First-principles data

optB88-vdW run on KH2PO3S (No. 8), +1% biaxial strain in the (010) plane, other dimensions held (remark: doubtful) finished: harmonic mean of the directional hole effective masses = 6.589 m_e